Calculated properties

We ran r²SCAN+rVV10 shifted to the HSE06 gap on 2H-gallium(III) antimonide and found that its refractive index n (λ → ∞) is 3.60, its high-frequency dielectric constant is 12.9, its refractive index n (λ = 589 nm) is 4.52, its long-wavelength Δn is 0.046, its birefringence (λ = 589 nm) is 0.208 and its optical absorption edge at 1 μm⁻¹ (direct transitions only) is 0.99 eV. When GaSb (F-43m) is measured, the refractive index is 3.9 and the electronic permittivity is 14.4 (table mostly at 300 K). When bismuth scandium oxide (No. 161) is calculated with r²SCAN shifted to the HSE06 gap, the refractive index n (λ → ∞) is 2.28, the high-frequency dielectric constant is 5.21, the refractive index n (λ = 589 nm) is 2.36, the long-wavelength Δn is 0.047, the birefringence (λ = 589 nm) is 0.058 and the V_d is 22. We ran r²SCAN shifted to the HSE06 gap on Ag3CuF6 (P21/c) and found that its refractive index n (λ → ∞) is 2.48, its high-frequency dielectric constant is 6.14, its refractive index n (λ = 589 nm) is 2.01, its long-wavelength Δn is 0.115, its birefringence (λ = 589 nm) is 0.384 and its optical absorption edge at 1 μm⁻¹ (direct transitions only) is 1.63 eV. When Bi2InNbO7 (No. 74) is calculated with r²SCAN shifted to the HSE06 gap, the refractive index n (λ → ∞) is 2.43, the high-frequency dielectric constant is 5.91, the refractive index n (λ = 589 nm) is 2.56, the long-wavelength Δn is 0.058, the birefringence (λ = 589 nm) is 0.083 and the V_d is 15. When CsUBr6 (R-3m) is calculated with r²SCAN+U shifted to the HSE06 gap, the refractive index n (λ → ∞) is 1.84, the high-frequency dielectric constant is 3.37, the refractive index n (λ = 589 nm) is 1.93, the long-wavelength Δn is 0.003, the birefringence (λ = 589 nm) is 0.006 and the V_d is 8.6. We ran r²SCAN+U shifted to the HSE06 gap on C2CoNa2O6 (No. 2) and found that its refractive index n (λ → ∞) is 1.64, its high-frequency dielectric constant is 2.70, its refractive index n (λ = 589 nm) is 1.66, its long-wavelength Δn is 0.185, its birefringence (λ = 589 nm) is 0.197 and its V_d is 52. When F22Sr5Zr3 (No. 18) is calculated with r²SCAN shifted to the HSE06 gap, the refractive index n (λ → ∞) is 1.54, the high-frequency dielectric constant is 2.36, the refractive index n (λ = 589 nm) is 1.54, the long-wavelength Δn is 0.030, the birefringence (λ = 589 nm) is 0.031 and the V_d is 91. We ran r²SCAN shifted to the HSE06 gap on PdZrF6 (P-31c) and found that its refractive index n (λ → ∞) is 1.58, its high-frequency dielectric constant is 2.50, its refractive index n (λ = 589 nm) is 1.60, its long-wavelength Δn is 0.031, its birefringence (λ = 589 nm) is 0.035 and its V_d is 42. When Ac2LaO6Rb3 (No. 12) is calculated with r²SCAN shifted to the HSE06 gap, the refractive index n (λ → ∞) is 1.84, the high-frequency dielectric constant is 3.39, the refractive index n (λ = 589 nm) is 1.87, the long-wavelength Δn is 0.069, the birefringence (λ = 589 nm) is 0.076 and the V_d is 36. We ran r²SCAN+U shifted to the HSE06 gap on CrNO5Ta2 (No. 8) and found that its refractive index n (λ → ∞) is 2.38, its high-frequency dielectric constant is 5.64, its refractive index n (λ = 589 nm) is 2.48, its long-wavelength Δn is 0.298, its birefringence (λ = 589 nm) is 0.346 and its V_d is 18. When AgAt4Li3 (No. 121) is calculated with r²SCAN+rVV10 shifted to the HSE06 gap, the refractive index n (λ → ∞) is 2.01, the high-frequency dielectric constant is 4.05, the refractive index n (λ = 589 nm) is 2.10, the long-wavelength Δn is 0.003, the birefringence (λ = 589 nm) is 0.005 and the V_d is 16. We ran r²SCAN+rVV10 shifted to the HSE06 gap on KLiSe3Zr (No. 11) and found that its refractive index n (λ → ∞) is 2.52, its high-frequency dielectric constant is 6.36, its refractive index n (λ = 589 nm) is 3.08, its long-wavelength Δn is 0.312, its birefringence (λ = 589 nm) is 0.999 and its optical absorption edge at 1 μm⁻¹ (direct transitions only) is 1.97 eV. When Cl9K3Mn2Sn (No. 164) is calculated with r²SCAN+U+rVV10 shifted to the HSE06 gap, the refractive index n (λ → ∞) is 1.82, the high-frequency dielectric constant is 3.31, the refractive index n (λ = 589 nm) is 1.87, the long-wavelength Δn is 0.028, the birefringence (λ = 589 nm) is 0.029 and the V_d is 20. When Rb2Te5 (C2/m) is calculated with r²SCAN+rVV10 shifted to the HSE06 gap, the refractive index n (λ → ∞) is 3.42, the high-frequency dielectric constant is 11.7, the refractive index n (λ = 589 nm) is 4.04, the long-wavelength Δn is 0.856, the birefringence (λ = 589 nm) is 2.758 and the optical absorption edge at 1 μm⁻¹ (direct transitions only) is 1.23 eV. When BeCsLaSe3 (No. 63) is calculated with r²SCAN+rVV10 shifted to the HSE06 gap, the refractive index n (λ → ∞) is 2.22, the high-frequency dielectric constant is 4.91, the refractive index n (λ = 589 nm) is 2.33, the long-wavelength Δn is 0.124, the birefringence (λ = 589 nm) is 0.157 and the V_d is 13. When Cs3F9Hg2Sr (No. 164) is calculated with r²SCAN shifted to the HSE06 gap, the refractive index n (λ → ∞) is 1.59, the high-frequency dielectric constant is 2.53, the refractive index n (λ = 589 nm) is 1.61, the long-wavelength Δn is 0.005, the birefringence (λ = 589 nm) is 0.007 and the V_d is 43. When C18H13BrO2S (P21) is calculated with r²SCAN+rVV10 shifted to the HSE06 gap, the refractive index n (λ → ∞) is 2.05, the high-frequency dielectric constant is 4.19, the refractive index n (λ = 589 nm) is 2.32, the long-wavelength Δn is 0.797, the birefringence (λ = 589 nm) is 1.297 and the optical absorption edge at 1 μm⁻¹ (direct transitions only) is 2.75 eV. When Br6K2TiTl (No. 2) is calculated with r²SCAN+U+rVV10 shifted to the HSE06 gap, the refractive index n (λ → ∞) is 1.88, the high-frequency dielectric constant is 3.53, the refractive index n (λ = 589 nm) is 1.95, the long-wavelength Δn is 0.034, the birefringence (λ = 589 nm) is 0.037 and the optical absorption edge at 1 μm⁻¹ (direct transitions only) is 2.79 eV. When Cs2F6RbSc (No. 87) is calculated with r²SCAN shifted to the HSE06 gap, the refractive index n (λ → ∞) is 1.49, the high-frequency dielectric constant is 2.22, the refractive index n (λ = 589 nm) is 1.50, the long-wavelength Δn is 0.001, the birefringence (λ = 589 nm) is 0.001 and the V_d is 83. When CsI4Na2Rb (No. 10) is calculated with r²SCAN+rVV10 shifted to the HSE06 gap, the refractive index n (λ → ∞) is 1.78, the high-frequency dielectric constant is 3.16, the refractive index n (λ = 589 nm) is 1.82, the long-wavelength Δn is 0.014, the birefringence (λ = 589 nm) is 0.016 and the V_d is 26. We ran r²SCAN+rVV10 shifted to the HSE06 gap on LiPPb (No. 166) and found that its refractive index n (λ → ∞) is 3.64, its high-frequency dielectric constant is 13.3, its refractive index n (λ = 589 nm) is 4.27, its long-wavelength Δn is 0.045, its birefringence (λ = 589 nm) is 0.982 and its optical absorption edge at 1 μm⁻¹ (direct transitions only) is 0.98 eV. We ran r²SCAN shifted to the HSE06 gap on AlF5Pb (No. 87) and found that its refractive index n (λ → ∞) is 1.61, its high-frequency dielectric constant is 2.60, its refractive index n (λ = 589 nm) is 1.63, its long-wavelength Δn is 0.009, its birefringence (λ = 589 nm) is 0.009 and its V_d is 53. When C30H38N4O6S2 (No. 2) is calculated with r²SCAN+rVV10 shifted to the HSE06 gap, the refractive index n (λ → ∞) is 1.73, the high-frequency dielectric constant is 3.00, the refractive index n (λ = 589 nm) is 1.77, the long-wavelength Δn is 0.184, the birefringence (λ = 589 nm) is 0.211 and the V_d is 24. When Br6Fr2RbSc (No. 225) is calculated with r²SCAN+rVV10 shifted to the HSE06 gap, the refractive index n (λ → ∞) is 1.74, the high-frequency dielectric constant is 3.03, the refractive index n (λ = 589 nm) is 1.78, the V_d is 29, the optical absorption edge at 1 μm⁻¹ (direct transitions only) is 4.98 eV and the calculated absorption onset relative to the band gap is 0.23 eV. When ordered Cd0.5Zn0.5S (No. 33) is calculated with r²SCAN shifted to the HSE06 gap, the refractive index n (λ → ∞) is 2.28, the high-frequency dielectric constant is 5.22, the refractive index n (λ = 589 nm) is 2.40, the long-wavelength Δn is 0.019, the birefringence (λ = 589 nm) is 0.022 and the optical absorption edge at 1 μm⁻¹ (direct transitions only) is 2.73 eV. We ran r²SCAN+rVV10 shifted to the HSE06 gap on C30H38N6O4 (No. 2) and found that its refractive index n (λ → ∞) is 1.71, its high-frequency dielectric constant is 2.93, its refractive index n (λ = 589 nm) is 1.75, its long-wavelength Δn is 0.121, its birefringence (λ = 589 nm) is 0.122 and its V_d is 25. When Sr2ZnSe3 (Pnma) is calculated with r²SCAN+rVV10 shifted to the HSE06 gap, the refractive index n (λ → ∞) is 2.36, the high-frequency dielectric constant is 5.55, the refractive index n (λ = 589 nm) is 2.49, the long-wavelength Δn is 0.009, the birefringence (λ = 589 nm) is 0.011 and the V_d is 13. When Cl4FU (No. 87) is calculated with r²SCAN+rVV10 shifted to the HSE06 gap, the refractive index n (λ → ∞) is 1.80, the high-frequency dielectric constant is 3.26, the refractive index n (λ = 589 nm) is 1.85, the long-wavelength Δn is 0.304, the birefringence (λ = 589 nm) is 0.340 and the V_d is 26. When Ca2NiO6Rh (No. 12) is calculated with r²SCAN+U shifted to the HSE06 gap, the refractive index n (λ → ∞) is 3.36, the high-frequency dielectric constant is 11.3, the refractive index n (λ = 589 nm) is 2.87, the long-wavelength Δn is 0.179, the birefringence (λ = 589 nm) is 0.598 and the optical absorption edge at 1 μm⁻¹ (direct transitions only) is 1.01 eV. We ran r²SCAN+rVV10 shifted to the HSE06 gap on CH5N5O6PbS (No. 2) and found that its refractive index n (λ → ∞) is 1.82, its high-frequency dielectric constant is 3.33, its refractive index n (λ = 589 nm) is 1.87, its long-wavelength Δn is 0.155, its birefringence (λ = 589 nm) is 0.166 and its V_d is 26. We ran r²SCAN+U shifted to the HSE06 gap on Ba3Fe10O20Sn (No. 12) and found that its refractive index n (λ → ∞) is 2.00, its high-frequency dielectric constant is 4.00, its refractive index n (λ = 589 nm) is 2.07, its long-wavelength Δn is 0.031, its birefringence (λ = 589 nm) is 0.035 and its V_d is 19. We ran r²SCAN+rVV10 shifted to the HSE06 gap on C6H16Cl4MnN2 (No. 11) and found that its refractive index n (λ → ∞) is 1.64, its high-frequency dielectric constant is 2.69, its refractive index n (λ = 589 nm) is 1.66, its long-wavelength Δn is 0.016, its birefringence (λ = 589 nm) is 0.017 and its V_d is 60.